Computed values

Q: What does RPBE//rev-vdW-DF2 give for the reaction Ni(CH2CHCH2)(Cp)* → Ni(CH2CCH2)(Cp)* + H* on Si-terminated NiSi2(111) precovered with 5.2 CH3 per nm² (1.15 nm² cell) (remark: DFT didn't follow the whole path; the reactant is unbound in this method, so this means little)?
A: The reaction barrier measured from the adsorbed reactant is 1.98 eV.